Simulation summary

BiPbRb (P63mc) was studied in DFT (PBEsol), where its elastic constant C33 equals 25.42 GPa, its elastic constant C44 equals 11.41 GPa, its Poisson's ratio (Hill average) equals 0.284, its longitudinal speed of sound in a polycrystal equals 2.164 km/s, its transverse speed of sound in a polycrystal equals 1.189 km/s and its elastic Debye temperature equals 114.1 K.